TiSi (P4/mmm) | r2SCAN meta-GGA (remark: doubtful) | D(E) averaged from about 0.2 eV below to about 0.2 eV above E_F: 0.466 states/eV per atom
BaMnGa2Ge (P4/mmm) | r2SCAN meta-GGA | D(E) averaged from about 0.2 eV below to about 0.2 eV above E_F: 0.393 states/eV per atom
Ni3In (Pm-3m), +2% uniaxial strain along [110], other dimensions held | r2SCAN-L | D(E) averaged from about 0.2 eV below to about 0.2 eV above E_F: 0.828 states/eV per atom | mean Fermi velocity ⟨v_F⟩: 2.646 10⁵ m/s | near-E_F spin polarization: -63.08 % | highest spin moment of any atom: 0.306 μ_B
Ag3Y2 (I4/mmm, no. 139), at the lattice parameters of Sc2Ag3 | GGA-PBEsol | D(E) averaged from about 0.2 eV below to about 0.2 eV above E_F: 0.620 states/eV per atom | Drude ħω_p (rms average over x, y and z): 4.498 eV | unscreened plasma energy in the basal plane: 4.721 eV | c-axis Drude plasma frequency: 4.014 eV | orientationally averaged ρλ figure of merit: 12.00 10⁻¹⁶ Ω m² | ρλ perpendicular to the c-axis: 11.39 10⁻¹⁶ Ω m²
niobium nitride (Cm, no. 8) | revTPSS | D(E) averaged from about 0.2 eV below to about 0.2 eV above E_F: 0.358 states/eV per atom | mean Fermi velocity ⟨v_F⟩: 2.759 10⁵ m/s
Al4CuIr (C2/m, no. 12) | MS0 | D(E) averaged from about 0.2 eV below to about 0.2 eV above E_F: 0.286 states/eV per atom
Zn2PdCoN (P4/mmm, no. 123) | r2SCAN meta-GGA | D(E) averaged from about 0.2 eV below to about 0.2 eV above E_F: 0.509 states/eV per atom
Cu4AuHf (F-43m, no. 216), under an applied pressure of 4 GPa | r2SCAN meta-GGA | D(E) averaged from about 0.2 eV below to about 0.2 eV above E_F: 0.492 states/eV per atom
Pb2GeSn (Pmm2, no. 25), under an applied pressure of 3 GPa | r2SCAN+rVV10+SOC | D(E) averaged from about 0.2 eV below to about 0.2 eV above E_F: 0.147 states/eV per atom
NbPt6Sn (P4/mmm) | rMS-RPBEl | D(E) averaged from about 0.2 eV below to about 0.2 eV above E_F: 0.628 states/eV per atom
Ga2Rh2Ge (P-3m1, no. 164), at the lattice parameters of Co2Ga2Ge | r2SCAN meta-GGA | D(E) averaged from about 0.2 eV below to about 0.2 eV above E_F: 0.325 states/eV per atom
MnP-type WP (Pnma), +1% uniaxial strain along [100] | GGA-PBEsol | D(E) averaged from about 0.2 eV below to about 0.2 eV above E_F: 0.410 states/eV per atom | strain energy per atom: 1.228 meV per atom | applied uniaxial stress (σ > 0 for tension): 2.535 GPa